{"formula": "TiAl6", "sg": "C2/m", "case": "(100) surface, 14.2 Å film", "xc": "WC", "work function [eV]": 3.7}
{"formula": "KNi2Sb2P2(100) slab", "sg": "No. 71", "case": "15.7 Å film", "xc": "DFT-PBEsol", "work function [eV]": 3.9}
{"formula": "ZrCoZn(10-10) slab", "sg": "No. 189", "case": "5.9 Å film", "xc": "MVS", "work function [eV]": 3.8}
{"formula": "TaV4Mo5", "sg": "P4/mmm", "case": "(101) surface, 9.0 Å film", "xc": "DFT-r2SCAN", "work function [eV]": 3.9}